DFT results

When Pb-doped BaTiO₃ perovskite (4 Pb replacing Ba per 8 f.u.) (one quasi-random cell, stress-free, space group P42mc) is calculated with r²SCAN+rVV10 (remark: not checked against measurements), the average bond length d_av of Ba is 2.819 Å, the shortest Ba bond length is 2.750 Å, the CN_eff(Ba) is 11.7, the maximum Ba displacement from the ideal position is 0.16 Å, the average bond length d_av of Pb is 2.664 Å and the shortest Pb bond length is 2.505 Å.